First-principles data

According to r2SCAN on r2SCAN+rVV10 geometries, an M-phase (P21/c) Hf0.5Zr0.5O2 (110) film with 8 layers of metal ions and vacuum on both sides (alternating Hf and Zr planes, 1 O per surface per 38 Å² cell replaced by 2 Cl each) (remark: not checked against measurements) has a specific surface energy (mean of both faces, relative to the crystal and free HCl and H2O at 0 K) of 0.66 J/m², an E − E_ref (ref.: bulk monoclinic P21/c with isolated HCl and H2O at 0 K) of 197.6 meV per cation, an E_rel of the parent crystal (reference: bulk monoclinic P21/c) of 0.3 meV per cation, a substitution energy per O replaced with 2 Cl, relative to the clean slab, with HCl as reactant and H2O as by-product (negative if exothermic) of -2.178 eV and an absolute electrostatic potential energy difference between the vacuum regions on either side of the slab of 0.14 eV.